First-principles data

When Na2TiF6 [P-31m] is calculated with DFT-r2SCAN, the formation energy is -3.46 eV/atom.